With revPBE, we obtain for the (100) facet of Ni₅Pd₂ (C2/m) (12.5 Å slab) an electronic density of states near the Fermi level (within about 0.2 eV) of 1.594 states/eV per atom, a spin polarization ratio near the Fermi energy of -78.57 % and a max. atomic spin moment m_s of 0.809 μB. With PBE, we obtain for a slab model of the (100) surface of PtMo (film thickness ca. 11 Å, {0001} surface in the underlying hexagonal setting, Co substitution at the outermost Mo positions) an electronic density of states near the Fermi level (within about 0.2 eV) of 1.061 states/eV per atom, a spin polarization ratio near the Fermi energy of -26.52 % and a max. atomic spin moment m_s of 1.933 μB. Calculations on the (001) surface of IrPd2NiGe2 (P-4m2) (6.4 Å film) with PBE yield an electronic density of states near the Fermi level (within about 0.2 eV) of 0.695 states/eV per atom. With PBEsol, we obtain for Pt2Mo-type Ni₂V (Immm) an electronic density of states near the Fermi level (within about 0.2 eV) of 0.845 states/eV per atom and a ⟨v_F⟩ of 3.524 10⁵ m/s. With PBE, we obtain for InBP2 (R3m) an electronic density of states near the Fermi level (within about 0.2 eV) of 0.078 states/eV per atom. With PBEsol, we obtain for the (110) surface of FeCu (P4/mmm) (5.2 Å film) an electronic density of states near the Fermi level (within about 0.2 eV) of 1.092 states/eV per atom, a spin polarization ratio near the Fermi energy of -69.09 % and a max. atomic spin moment m_s of 2.899 μB. Calculations on the (100) surface of TaNb3N4 (Imm2) (5.9 Å film) with PBEsol yield an electronic density of states near the Fermi level (within about 0.2 eV) of 0.632 states/eV per atom. Calculations on the (010) facet of TiHfSi₄ (Amm2) (7.2 Å slab) with PBEsol yield an electronic density of states near the Fermi level (within about 0.2 eV) of 0.657 states/eV per atom. With PBEsol, we obtain for a slab model of the (100) surface of InPd₃ (film thickness ca. 8 Å, Miller indices {110} in the underlying tetragonal lattice, Tl substitution at the outermost In positions) an electronic density of states near the Fermi level (within about 0.2 eV) of 0.627 states/eV per atom. Calculations on the (001) facet of tetrapalladium sulfide (P4̄2₁c) (11.1 Å slab) with PBEsol yield an electronic density of states near the Fermi level (within about 0.2 eV) of 0.595 states/eV per atom. Calculations on the (112̄0) facet of WC-type niobium nitride (P6̄m2) (7.4 Å slab) with r2SCAN yield an electronic density of states near the Fermi level (within about 0.2 eV) of 0.521 states/eV per atom. Calculations on a slab model of the (010) surface of iron diantimonide (thickness ≈ 10 Å) with PBE yield an electronic density of states near the Fermi level (within about 0.2 eV) of 0.787 states/eV per atom, a spin polarization ratio near the Fermi energy of -34.41 % and a max. atomic spin moment m_s of 2.009 μB. With r2SCAN, we obtain for the (100) facet of MoNbAs₂ (Imm2) (8.3 Å slab) an electronic density of states near the Fermi level (within about 0.2 eV) of 0.786 states/eV per atom. Calculations on a slab model of the (0001) surface of Ga₃Pt₂ (roughly 10 Å in thickness, outermost Ga sites occupied by In) with r2SCAN yield an electronic density of states near the Fermi level (within about 0.2 eV) of 0.316 states/eV per atom. With optB88-vdW, we obtain for the (100) surface of Si2CGe (P-4m2) (15.6 Å film) an electronic density of states near the Fermi level (within about 0.2 eV) of 0.113 states/eV per atom. Calculations on the (111) facet of Ir₃V (Pm3̄m) (4.4 Å slab) with rev-vdW-DF2 yield an electronic density of states near the Fermi level (within about 0.2 eV) of 1.274 states/eV per atom.